Computed values

Compound & Space group & Case & Method & Remark & Result \\
\hline
EuTlSSe & No. 160 & using the YbTlSSe cell parameters & DFT (PBE) & doubtful & D(E) averaged from about 0.2 eV below to about 0.2 eV above E$_F$ 1.074 states/eV per atom; spin polarisation near the Fermi level 72.49 % \\
Sn$_2$CGe & No. 160 & -1% equibiaxial strain in (10$\bar{1}$0) & DFT-LDA & - & cell volume per atom 22 Å³ per atom \\
CdAl2O4 & I-4 & at 4 GPa & DFT (r2SCAN) & - & calculated direct band gap 3.875 eV \\
Sr$_2$SnTiO$_6$ & No. 225 & under 10 GPa pressure & GLLB-SC & doubtful & hole effective mass (harmonic mean over directions) 1.565 m₀ \\
HfSi$_2$C$_3$ & No. 156 & using the GeSi$_2$C$_3$ cell parameters & DFT (PBEsol) & doubtful & D(E) averaged from about 0.2 eV below to about 0.2 eV above E$_F$ 0.133 states/eV per atom \\
NiCu2Li & P4/mmm & - & DFT-LDA & - & cell volume per atom 11 Å³ per atom \\
Co2Cu2InAl & P-6m2 & - & DFT (PBE) & - & cell volume per atom 14 Å³ per atom \\
yavapaiite-type BaMoP$_2$O$_8$ & - & - & PBEsol+U & - & net magnetic moment μ 0.2 μB/atom \\
ordered CoGe$_{0.25}$Si$_{0.75}$ & No. 146 & - & DFT (PBE) & - & formation energy per atom -0.4 eV/atom \\
YNbSe$_2$Te$_2$ & No. 187 & - & DFT-LDA & doubtful: it includes the strain energy of another functional's geometry & formation energy per atom -0.8 eV/atom \\
Fe3NiP4 & Pm & -1.5% uniaxial strain along [100] & optB88-vdW & - & cell volume per atom 12 Å³ per atom \\
Li2TaNbO6 & C2 & - & MACE-MPA-0 (machine-learned potential) & - & cell volume per atom 13 Å³ per atom \\
Sc$_5$InN$_6$ & No. 65 & -0.75% equibiaxial strain in (100) & PET-OMAD-S (machine-learned potential) & - & elastic strain energy 1.762 meV atom⁻¹; mean in-plane normal stress in the tension-positive convention -3.330 GPa \\
PbCaTi2O6 & I-42m & - & DFT-LDA & - & formation energy per atom -3.1 eV/atom \\
TaSi$_3$C$_4$ & No. 156 & - & GFN1-xTB (tight binding) & - & wavenumber of the lowest-lying optical phonon at the Brillouin zone centre (negative if imaginary) 79.53 cm-1 \\
TiTaSi$_2$ & No. 187 & -2.4% equibiaxial strain in (010) & DFT (PBEsol) & - & calculated band gap 0.0 eV \\
K$_2$AuInI$_6$ & No. 123 & - & DFT (PBE) & - & cell volume per atom 42 Å³ per atom \\
BAlN$_2$ & No. 156 & - & PET-OMat-S (machine-learned potential) & - & cell volume per atom 8 Å³ per atom \\
GeSi2 & P-3m1 & -2.4% uniaxial strain along [1-100] & GFN1-xTB (tight binding) & doubtful: the gap is so narrow that the bands may be inverted & hole effective mass (harmonic mean over directions) 0.237 m₀ \\
In$_4$PAsSb$_2$ & No. 82 & - & DFT-LDA & - & Voigt–Reuss–Hill shear modulus 25.49 GPa; Hill-averaged Young's modulus 66.18 GPa; elastic tensor component C$_{11}$ 77.45 GPa; elastic tensor component C$_{12}$ 43.16 GPa; elastic tensor component C$_{13}$ 43.65 GPa; elastic tensor component C$_{33}$ 76.22 GPa \\
Mn$_2$P$_2$O$_7$ & No. 12 & C2 starting geometry & DFT-LDA & not the ground state & net magnetic moment μ 0.9 μB/atom \\
Ge$_2$Ga$_2$Se$_5$ & No. 164 & - & rev-vdW-DF2 & - & D(E) averaged from about 0.2 eV below to about 0.2 eV above E$_F$ 0.186 states/eV per atom \\
KMgSb & No. 129 & - & DFT (PBEsol) & doubtful & hole effective mass (harmonic mean over directions) 0.510 m₀ \\
KAs$_4$O$_6$Br & No. 191 & - & HSE06@PBE & - & calculated direct band gap 4.250 eV \\